DFT results

compound	symmetry	system	method	remark	result
Ta3WIr4	Pmmm	-	DFT (r2SCAN)	-	a 3.879 angstrom; length of lattice vector b 3.999 angstrom; unit-cell edge length c 8.046 angstrom
rhombohedral CaIn2PbBr6	#146	-	DFT (r2SCAN)	-	a 8.029 angstrom; unit-cell edge length c 19.85 angstrom
rhombohedral Ba4La3YTe8	#166	Sr on the Ba site (site 1 of 2), on 1 of 8 sublattice sites	DFT (r2SCAN)	-	a 9.358 angstrom; unit-cell edge length c 23.63 angstrom; average of the 6 shortest interatomic distances from the doping site 3.437 angstrom; relative change in volume per atom -0.743 %
trigonal Hf3Zr4TaN8	#156	O on the N site (site 3 of 8), dopant: O, 4.17%	DFT (r2SCAN)	-	a 3.133 angstrom; unit-cell edge length c 21.94 angstrom; average of the 6 shortest interatomic distances from the doping site 2.300 angstrom; relative change in volume per atom 0.044 %
tetragonal Ta4N5	#87	Sb on the Ta site, dopant: Sb, 6.25%	DFT (r2SCAN)	-	a 6.914 angstrom; unit-cell edge length c 4.275 angstrom; average of the 6 shortest interatomic distances from the doping site 2.179 angstrom; relative change in volume per atom 1.663 %
Sn2S3Se	P3m1	-	r2SCAN+D3(BJ)	-	a 3.701 angstrom; unit-cell edge length c 24.09 angstrom
tetragonal YSc2Al	#99	In on the Al site, on 1 of 8 sublattice sites	DFT (r2SCAN)	-	a 3.396 angstrom; unit-cell edge length c 8.514 angstrom; average of the 12 shortest interatomic distances from the doping site 3.206 angstrom; relative change in volume per atom 0.750 %
Ga4Al4N7As	Cm	-	DFT (r2SCAN)	-	a 21.96 angstrom; length of lattice vector b 3.242 angstrom; unit-cell edge length c 5.643 angstrom; lattice parameter β (conventional cell) 104.8 °
monoclinic La3Ag5Zn6	#12	-	DFT (r2SCAN)	-	a 14.20 angstrom; length of lattice vector b 9.477 angstrom; unit-cell edge length c 4.503 angstrom
In2Ga3P4Sb	Cm	C substituting for P (site 4 of 4), 1 in 12	DFT (r2SCAN)	-	a 6.947 angstrom; length of lattice vector b 4.013 angstrom; unit-cell edge length c 16.90 angstrom; average of the 4 shortest interatomic distances from the doping site 2.120 angstrom; relative change in volume per atom -3.317 %
NbW2CN2	Amm2	O substituting for N (next to 2 Nb and 4 W), 25% O	DFT (r2SCAN)	-	a 2.871 angstrom; length of lattice vector b 2.911 angstrom; unit-cell edge length c 15.25 angstrom; average of the 6 shortest interatomic distances from the doping site 2.259 angstrom; relative change in volume per atom 1.251 %
tetragonal Ti2CoPd	#123	Ta on the Ti site, on 1 of 16 sublattice sites	DFT (r2SCAN)	doubtful	a 2.882 angstrom; unit-cell edge length c 6.951 angstrom; average of the 12 shortest interatomic distances from the doping site 2.771 angstrom; relative change in volume per atom -0.036 %
CdSbP	C2	-	hybrid DFT (HSE06)	-	a 4.771 angstrom; length of lattice vector b 11.59 angstrom; unit-cell edge length c 6.266 angstrom; ρ_calc 5.451 g/cm3; mean NN distance 2.464 angstrom; lattice parameter β (conventional cell) 111.1 °
orthorhombic Mo3VSe8	#25	S on the Se site (site 2 of 4), dopant: S, 12.5%	r2SCAN+D3(BJ)	-	a 3.289 angstrom; length of lattice vector b 12.74 angstrom; unit-cell edge length c 5.702 angstrom; average of the 3 shortest interatomic distances from the doping site 2.381 angstrom; relative change in volume per atom -1.715 %
HfSiO4	I41/amd	Ge substituting for Si, 1 in 8	DFT (r2SCAN)	-	a 6.593 angstrom; unit-cell edge length c 6.007 angstrom; average of the 4 shortest interatomic distances from the doping site 1.730 angstrom; relative change in volume per atom 0.950 %
cubic NpIr2	#227	Zr on the Np site, on 1 of 8 sublattice sites	DFT-PBEsol	-	a 7.434 angstrom; average of the 16 shortest interatomic distances from the doping site 3.111 angstrom; relative change in volume per atom -0.756 %